Crystal & Symmetry & System & Method & Remark & Isotropic hyperfine coupling constant a$_{iso}$ for ¹¹⁵In [MHz] & ¹¹⁵In anisotropic HF coupling A$_{aniso}$ (A∥ = A$_{iso}$ + 2A_aniso) [MHz] \\
\hline
bixbyite In$_{2}$O$_{3}$ & Ia-3 & Cr substituting for In (Cr$_{\mathrm{In}}$), charge +2, spin 1/2, on the In site with 6 O at a mean 2.19 Å, about C2 symmetry, nucleus: In with 6 O at 2.09 to 2.37 Å, 3.86 Å from the atom with the most spin, mean of 2 alike & DD-PBE0 on HSE06 geometries & the isotropic part lacks core polarization & 27.4 & 0.58 \\